Calculated properties

When thermal ALD of Pt on Pt(111) from Pt(CH3)3Cp, then NH3, then H2 (doses: 10 Pa for 2 s then 100 Pa for 10 s then 100 Pa for 10 s, with 5 s purges) is calculated with a mean-field microkinetic model on optB88-vdW//rev-vdW-DF2 (worse than guessing on published processes) (remark: this model missed its lab check; the precursor already loosens a ligand as it lands; the model has no sink for the precursor's carbon, so any that stays limits growth; no growth of Pt, with solid C favoured; that may be false, as this functional puts deposition too far uphill; a gap in growth may be false, as a full layer can jam in the model), the net growth per cycle (GPC) of Pt at 200 °C is 0.00 atoms/nm² and the net growth per cycle (GPC) of Pt at 300 °C is 0.00 atoms/nm².

We ran rev-vdW-DF2 on C2H5 adsorbed on Ru(0001) precovered with 3.1 Me-amd per nm² (1.59 nm² cell, Me-amd: N,N'-dimethylacetamidinate) (remark: this method missed its lab check on clean surfaces; the clean surface's cell may differ in width) and found that its ΔE_ads relative to the clean surface (positive = weaker adsorption) is 0.70 eV.

We ran PBE0-D3(BJ)//ωB97X-D3(BJ) on the gas-phase reaction AlH2Cl + H2 → AlH3 + HCl and found that its heat of reaction ΔH at 298 K is 149.6 kJ mol⁻¹.

We ran rev-vdW-DF2 on SiHCl3 on the CH3-modified TaSi2(10-12) slab (silicon termination, initial CH3 surface density 7.9 per nm²) (1.53 nm² cell) (remark: this method missed its lab check on clean surfaces; the surface itself rearranges; the layer has a lower arrangement that the search missed) and found that its energy of adsorption (negative = exothermic) is -0.37 eV.

When Zn on Al's site next to interstitial H in wurtzite AlN in P63mc (charge +1, spin 1/2, about Cs symmetry, nucleus: N with 3 Al at 1.90 to 1.94 Å and 1 Zn at 2.04 Å, with the most spin) is calculated with DD-PBE0 on HSE06 geometries, the isotropic ¹⁴N hfcc is 12.4 MHz, the dipolar hyperfine coupling T of ¹⁴N (A∥ = A_iso + 2T) is 23.7 MHz, the ¹⁴N nuclear quadrupole coupling constant is 4.75 MHz and the net unpaired spin inside the atomic Voronoi polyhedron is 0.491 electrons.

When cleavage fracture on a (111) plane decorated with Al_Cu substitutional defects in Cu (copper) in Fm-3m, cubic (2.01 Al per nm² or 1 per 9 primitive cells of the plane, neutral cell, cut between atomic planes 2.06 Å apart) is calculated with r2SCAN+rVV10 on r2SCAN geometries (remark: not checked against measurements), the change in rigid work of separation per Al atom relative to the pure crystal is -0.21 eV, the maximum traction under rigid separation (estimated at the r2SCAN peak-traction opening) is 23.9 GPa and the relative change in maximum cleavage stress with respect to the pristine crystal, estimated at the separation where the r²SCAN traction peaks is -0.7 %.

We ran r2SCAN+rVV10 on a gain peak (mostly the antisymmetric C-H stretch of CH3 bonded to Si) in the infrared difference spectrum (after less before, reacting groups only, field normal to the surface, 20 cm-1 line width) of the step SiMe3(NMe2) → SiMe3* + NMe2* on O/Mo(110) (2×1), 0.5 ML in threefold hollow sites (1.1 nm² cell) (remark: such values missed their lab check in r2SCAN+rVV10; the product may have lower forms) and found that its wave number (harmonic) is 3069 cm-1.

When Si2H6/Si-terminated Mo3Si(110) with an F precoverage of 14.8 nm⁻² (1.35 nm² cell) is calculated with rev-vdW-DF2 (remark: the surface itself rearranges; the layer rearranges into a lower form than its reference; it may split as it lands; may include a further rebuilding of the surface), the net QTAIM charge on the adsorbate is 0.04 e, the change in work function due to adsorption is -0.04 eV and the largest harmonic frequency of the adsorbed species is 2167 cm-1.